Computed values

## V6CuNi (No. 200)
PBEsol results
remark: doubtful
intrinsic resistivity at 300 K: 139.3 μΩ-cm

## Ge5SSe3Te (No. 160), at 1.5 GPa
HSEsol+SOC results
mean atomic volume: 21.8 Å3/atom

## PdNi2Ge4 (No. 166)
MACE-MPA-0 (machine-learned potential) results
incompressibility: 116 GPa

## sinoite (Si2N2O), +1.6% biaxial strain in the (100) plane
r²SCAN results
longest Si–neighbour distance in the first coordination sphere: 1.740 Å
ε_⊥ (normal to the (100) plane): -0.708 %

## Nb3Mo5 (No. 69)
PET-MAD-S 1.6 (machine-learned potential) results
mean atomic volume: 16.5 Å3/atom

## Ag4Se3S (Pm)
PET-OMat-S (machine-learned potential) results
highest zone-center phonon frequency of the computed cell: 259.0 cm⁻¹

## GeTe2 (Fdd2), +3% biaxial strain in the (001) plane
PBEsol results
mean atomic volume: 36.6 Å3/atom

## Mo3Ag (P2/m)
AM05 results
electronic density of states near the Fermi level (within about 0.2 eV): 0.815 states/eV per atom
Fermi-surface average of v_F: 3.753 10⁵ m/s

## Rb2KInI2Br2 (P2/m)
PBEsol results
mean atomic volume: 41.5 Å3/atom

## Li2SiSe3 (No. 44)
LAK results
theoretical E_g (direct): 1.445 eV

## BaMg2In2 (No. 139)
r²SCAN results
D_calc: 4.612 g/cc
mean nearest-neighbour distance: 3.092 Å
a-axis length: 4.892 Å
c lattice constant: 12.50 Å
⟨d_NN⟩ (In site, 5-fold coordination): 2.952 Å

## SrCdO2 (No. 166)
r²SCAN results
theoretical E_g (direct): 2.743 eV

## La2OCl (No. 166)
LAK results
theoretical band gap: 0.00 eV

## P2Se3 (No. 164), on the lattice of As2Se3
rVV10 results
electronic density of states near the Fermi level (within about 0.2 eV): 0.124 states/eV per atom

## CaMg3O2S2 (No. 5)
r2SCAN+rVV10 results
mean atomic volume: 16.6 Å3/atom

## zinc-blende GaN (F-43m), +3.6% shear strain between [110] and [001]
r²SCAN results
mean nearest-neighbour distance: 1.939 Å
shortest Ga nearest-neighbour distance: 1.939 Å
longest Ga–neighbour distance in the first coordination sphere: 1.965 Å

## Pd2PtAl (No. 123)
LDA results
Debye temperature from elastic constants: 325.6 K

## Zr4Au3In (No. 123)
BEEF-vdW results
mean atomic volume: 20.6 Å3/atom

## Nb3SnS7Se (No. 156)
r2SCAN+D3(BJ) results
lowest zone-centre optic mode frequency (negative when imaginary): -41.27 cm⁻¹

## Pd3SeS5 (No. 146)
MS2 results
electronic density of states near the Fermi level (within about 0.2 eV): 0.249 states/eV per atom

## ScGaSb2S6 (No. 6)
v2-sregTM results
theoretical band gap: 0.95 eV

## FePd (No. 141), +1% biaxial strain in the (001) plane, other dimensions held
OFR2 results
electronic density of states near the Fermi level (within about 0.2 eV): 0.946 states/eV per atom
Fermi-surface average of v_F: 3.027 10⁵ m/s
spin polarization P close to the Fermi level: -71.69 %
maximum spin magnetic moment on a single atom: 3.013 μ_B
E(ε) − E(0): 2.995 meV per atom
direction-averaged in-plane stress σ_ip (positive for tension): 3.914 GPa
observed: unstrained FePd (CuAuI type, P4/mmm): ordered moment 2.85 μB (for Fe)

## LaTaN2Se (No. 99)
vdW-DF-cx results
theoretical E_g (direct): 0.740 eV

## Ni4Zn3Al (No. 139), at 2.5 GPa
r²SCAN results
relative change in volume ΔV/V_0: -1.410 %